Cu2Sb2SeSTe2 in No. 10 was studied in HSEsol (remark: doubtful: it includes the strain energy of another functional's geometry), where its formation energy referenced to the R-3m phases of CuSbSeTe and CuSbSTe equals 0.393 meV atom⁻¹.